Computed values

r2SCAN+rVV10 gives the (100) intermetallic Zr5FePt2 surface in Pbam (thickness t = 10.7 Å) a computed band gap of 0.00 eV.
GGA-PBEsol gives the (100) intermetallic Ru4Ir4Co surface in I4/mmm (thickness t = 8.0 Å) a computed band gap of 0.00 eV.